At the SevenNet-0 (machine-learned potential) level, substitutional Ni on the Mn site (NiMn) (site 2 of 2) in Mn6GaGe in P-6m2, no. 187 (1/18 substitution) shows a substitution energy of -0.37 eV.

According to LDA, substitutional Hg on the In site (HgIn) in Mg2La3In in C2/m, no. 12 (1/4 substitution) has a density of states within about 0.4 eV of the Fermi level of 1.032 states/eV per atom.

According to r²SCAN, FeIrGa in P-62m, no. 189 (remark: without LO-TO splitting) has a highest zone-center phonon frequency of 261 cm-1.

At the r²SCAN level, substitutional Mo on the Ta site (MoTa) in TaTi3Si2Ge2 in Pmm2, no. 25 (1/4 substitution) shows a density of states within about 0.4 eV of the Fermi level of 0.523 states/eV per atom.

At the HSE level, substitutional Mn on the Fe site (MnFe) in Zr5FeSb3 in P6_3/mcm, no. 193 (1/4 substitution) (remark: doubtful) shows a substitution energy of 0.63 eV.

At the DSH level, substitutional Ge on the O site (GeO) (site 1 of 3) in Ta2O5 (ditantalum pentoxide) in Pmmn, no. 59 (Ge doping level: 5%) shows a calculated gap between filled and empty levels of 1.866 eV.

At the optB88-vdW level, LaSbO4 (lanthanum orthoantimonate) in I4_1/a, no. 88 (remark: doubtful: it includes the strain energy of another functional's geometry) shows a formation energy of -2.43 eV/atom.

According to GGA-PBEsol, a (001)-oriented film of TiTaSn (thickness ≈ 7 Å, Al substituted for the outermost Sn) has a calculated band gap of 0.00 eV.

According to HSE12s, the (100) surface of Ni4Cu3Al in I4/mmm (7.2 Å film) has a density of states within about 0.2 eV of the Fermi level of 0.344 states/eV per atom.

According to LDA, a free-standing 2D crystal of MnCoS2 in P-4m2, no. 115 (2-layer) has a work function of 5.10 eV.

At the GGA-PBEsol level, a neutral Xe interstitial in Y6RhIn2 in P-62m (27-atom cell) shows a density of states within about 0.4 eV of the Fermi level of 1.062 states/eV per atom.

At the rVV10 level, Li2BaGeO4 in I-42m (remark: doubtful: it includes the strain energy of another functional's geometry) shows a formation energy of -2.33 eV/atom.

At the r²SCAN level, the (100) surface of ZrCu2Si2 in I4/mmm, no. 139 (film 11.2 angstroms in thickness) shows a density of states within about 0.2 eV of the Fermi level of 0.423 states/eV per atom.

According to r²SCAN, the (110) surface of Co2PtNi2Al5 in P4/mmm, no. 123 (film 6.0 angstroms in thickness) has a mean distance to the nearest neighbour of 2.448 Å, a distance between the film's outermost nuclei of 4.405 Å and a shortest distance between two atoms of 2.386 Å.

According to GGA-PBEsol, SrZnGe in P-6m2 has a volume of 24.0 Å³/atom.

At the AM05 level, RuAgO4 in I4_1/a, no. 88 shows a density of states within about 0.4 eV of the Fermi level of 0.504 states/eV per atom.

According to r²SCAN, the (10-10) surface of Y2Fe3Si in P6_3/mmc, no. 194 (film 4.4 angstroms in thickness) has a work function of 2.90 eV.

According to HSE, substitutional Ni on the In site (NiIn) (6-fold site) in In3S4 in I4_1/amd, no. 141 (1/12 substitution) (remark: doubtful: it includes the strain energy of another functional's geometry) has a substitution energy of -1.15 eV.

According to HSE, KTlInTiCl6 in R3, no. 146 (remark: doubtful) has a calculated band gap of 2.60 eV.

At the LDA level, a neutral native Co interstitial (Co_{i}) in CoNiCuAl2 in P3m1, no. 156 (pure-element reservoirs, 30-atom supercell) (remark: doubtful: it includes the strain energy of another functional's geometry) shows a formation energy of -1.38 eV.

According to optB88-vdW, the (010) surface of Ba6O5F in C2/m (17.4 Å film) has a density of states within about 0.2 eV of the Fermi level of 0.237 states/eV per atom.

At the SCAN+rVV10 level, the (110) surface of TiMoSn in I4/mmm, no. 139 (film 6.7 angstroms in thickness) shows a work function of 4.54 eV.

According to vdW-DF2, In4GaP5 in I-4m2 (remark: doubtful: it includes the strain energy of another functional's geometry) has a formation energy of -0.20 eV/atom.

At the GGA-PBEsol level, the neutral H interstitial (H_{i}) in Ga5AlSn in P4/mmm, no. 123 (pure-element reservoirs, 28-atom supercell) shows a formation energy of 1.14 eV.

According to HSE12s, KNa2P in Fm-3m, no. 225 has a mean electron effective mass of 0.16 m_e.

At the MACE-MPA-0 (machine-learned potential) level, BaSr3Sb2O in I4mm, no. 107 shows an elastic constant C44 of 20.48 GPa, a Poisson's ratio (Hill average) of 0.233, a longitudinal speed of sound in a polycrystal of 3.831 km/s, a transverse speed of sound in a polycrystal of 2.260 km/s and an elastic Debye temperature of 234.5 K.

According to BEEF-vdW, the (010) surface of NbRu4CuAl4 in Amm2, no. 38 (film 8.4 angstroms in thickness) has a calculated band gap of 0.00 eV.

According to AM05, a neutral Ag vacancy (site 2 of 3) in Ag5Al in Pmmn (24-atom cell) has a density of states within about 0.4 eV of the Fermi level of 0.306 states/eV per atom.

According to HSE, Pb2SnTeSe2 in Cm, no. 8 has a density of 7.359 g/cm³, a mean distance to the nearest neighbour of 2.940 Å, a lattice constant a of 23.05 Å, a lattice constant b of 4.402 Å, a lattice constant c of 7.735 Å and a β of the conventional cell of 109.7 °.

At the r²SCAN level, the (11-20) surface of SrAlSiH in P3m1, no. 156 (film 4.2 angstroms in thickness) shows an ionization energy of 3.83 eV.

At the r2SCAN+D3(BJ) level, W3ReS4Se4 in Pmm2, no. 25 shows a lattice constant a of 3.252 Å, a lattice constant b of 12.65 Å and a lattice constant c of 5.612 Å.

At the SevenNet-l3i5 (machine-learned potential) level, the (11-20) surface of PdSn in P6_3/mmc, no. 194 (film 6.1 angstroms in thickness) shows a surface energy of 0.71 J/m2.